DFT results

compound; system; theory; computed min. direct gap [eV]
half-Heusler titanium cobalt antimonide; under biaxial strain of +2.4% in the (111) plane, other dimensions fixed; GW (G₀W₀@PBE); 1.826